{"compound": "SrAu₂Al", "space_group": "#166", "method": "optB88-vdW", "softest optical mode frequency at q = 0 (negative if unstable) [cm^-1]": 78.50}
{"compound": "ScIn₂AlO₆", "space_group": "#12", "method": "hybrid DFT (HSE06)", "average volume per atom [Å³ per atom]": 11.0}
{"compound": "YZr₂Ni", "space_group": "#99", "method": "PBEsol+DMFT", "long-time d-shell moment in the paramagnet (maximum over sites) [μB]": 0.060, "largest instantaneous d-shell magnetic moment [μB]": 1.022, "quasiparticle mass enhancement": 1.054}
{"compound": "IrSnTe₄", "space_group": "#12", "system": "+3% axial strain in the [001] direction", "method": "PET-OMAD-S (machine-learned potential)", "average volume per atom [Å³ per atom]": 26.9}
{"compound": "Cs₂KInBr₃Cl", "space_group": "#6", "method": "DFT (r2SCAN)", "mean interatomic distance between bromine and its 6 nearest neighbouring atoms [angstrom]": 3.473, "mean interatomic distance between chlorine and its 6 nearest neighbouring atoms [angstrom]": 3.400}
{"compound": "Co₄HfGa₃", "space_group": "#229", "method": "DFT (r2SCAN)", "calculated E_gap [eV]": 0.00}
{"compound": "Mo₂Al", "space_group": "#139", "method": "EAM (force field)", "remark": "doubtful: it relaxed to a cell whose proportions differ from the given one's by over 8%", "bulk elastic modulus [GPa]": 154}
{"compound": "InAlB₂SbP₃", "space_group": "#25", "method": "PET-MAD-S 1.6 (machine-learned potential)", "G_VRH [GPa]": 50.84, "Young's modulus E in the Hill approximation [GPa]": 128.9, "frequency of the highest optical mode at Γ in the computed cell [cm^-1]": 665.5, "mixing energy relative to InAlB₂P₄ and InAlB₂Sb₄ in the Pmm2 structure [meV per atom]": 27.75, "Voigt-Reuss-Hill Poisson ratio ν_VRH": 0.268, "Vickers hardness H_V from an empirical formula [GPa]": 7.677}
{"compound": "Hf₃InN", "space_group": "#63", "method": "PET-OMAD-S (machine-learned potential)", "bulk elastic modulus [GPa]": 138}
{"compound": "Nb₂Pt", "space_group": "#140", "system": "under an applied pressure of 3 GPa", "method": "hybrid DFT (HSE06)", "average volume per atom [Å³ per atom]": 17.3}
{"compound": "SrCaZrPbO₆", "space_group": "#146", "system": "+0.8% axial strain in the [1-100] direction", "method": "DFT (PBEsol)", "remark": "without LO-TO splitting", "highest phonon wavenumber at q = 0 (without LO–TO splitting) [cm^-1]": 689}
{"compound": "LaRhSn₃", "space_group": "#107", "method": "DFT (r2SCAN)", "density [g/cc]": 7.916, "average distance from each atom to its closest neighbor [angstrom]": 2.743, "unit cell dimension a [angstrom]": 4.782, "lattice constant c [angstrom]": 10.97, "average Sn-site bond length (first coordination sphere) [angstrom]": 2.886}
{"compound": "TiHfSSe₃", "space_group": "#156", "method": "TM", "calculated E_gap [eV]": 0.00}
{"compound": "In₄AlSbP₄", "space_group": "#44", "method": "HSE03", "average volume per atom [Å³ per atom]": 26.3}
{"compound": "sodium selenide", "space_group": "#43", "method": "DFT (PBEsol)", "total (electronic + ionic) dielectric constant": 9.4}
{"compound": "ZnInF₆", "space_group": "#148", "method": "hybrid DFT (HSE06)", "mean density of states in a window of roughly ±0.2 eV centred on E_F [states/eV per atom]": 0.363}
{"compound": "NbRuRhPt", "space_group": "#47", "method": "DFT-LDA", "formation enthalpy [eV atom⁻¹]": -0.52}
{"compound": "Ca₃Cu₂", "space_group": "#164", "method": "DFT-LDA", "mean density of states in a window of roughly ±0.2 eV centred on E_F [states/eV per atom]": 0.859}
{"compound": "Mo₂ZnC", "space_group": "#187", "method": "DFT (PBEsol)", "softest optical mode frequency at q = 0 (negative if unstable) [cm^-1]": 110.5, "phonon-limited in-plane resistivity ρ_ab at 300 K [μΩ·cm]": 25.06, "c-axis electron-phonon resistivity at 300 K [μΩ·cm]": 71.74, "total EPC strength λ": 0.419, "electron mean free path λ (300 K) [nm]": 5.434}
{"compound": "ordered Sr₀.₅Ba₀.₅F₂", "space_group": "#166", "method": "DFT (PBEsol)", "softest optical mode frequency at q = 0 (negative if unstable) [cm^-1]": 78.71, "mean clamped-ion dielectric constant": 2.357, "isotropic average of the lattice thermal conductivity tensor at 300 K [W/(m·K)]": 4.284, "in-plane (⊥ c) lattice thermal conductivity at 300 K [W/(m·K)]": 4.322, "κ_L,c(300 K) [W/(m·K)]": 4.208, "average κ_L at 300 K (isotopically pure) [W/(m·K)]": 4.290}
{"compound": "lithium platinate", "space_group": "#12", "method": "SevenNet-l3i5 (machine-learned potential)", "average volume per atom [Å³ per atom]": 9.7}
{"compound": "CaPbCdO₂Cl₂", "space_group": "#8", "method": "DFT (r2SCAN)", "average volume per atom [Å³ per atom]": 20.8}
{"compound": "ScSbSe₃", "space_group": "#11", "system": "-2% axial strain in the [100] direction", "method": "r2SCAN+D3(BJ)", "maximum distance from Sc to its first-shell neighbors [angstrom]": 2.777, "mean transverse strain ε_trans [%]": 0.575}
{"compound": "BaSrCa₂N₈", "space_group": "#3", "method": "SevenNet-l3i5 (machine-learned potential)", "bulk elastic modulus [GPa]": 42}